r²SCAN gives double perovskite Ca2ScNbO6 (T/K = 300) a phonon thermal conductivity in the a direction inside one 100 nm grain of 3.8 W/(m K), an intragrain lattice thermal conductivity along b for a grain size of 100 nm of 3.7 W/(m K) and a lattice thermal conductivity κL of an individual 100 nm crystallite along the c axis of 4.0 W/(m K).
r2SCAN+rVV10 gives manganese phosphorus triselenide (MnPSe3) (space group R-3) (T/K = 300) a phonon thermal conductivity in the a direction inside one 100 nm grain of 2.9 W/(m K), an intragrain lattice thermal conductivity along b for a grain size of 100 nm of 2.9 W/(m K) and a lattice thermal conductivity κL of an individual 100 nm crystallite along the c axis of 0.53 W/(m K).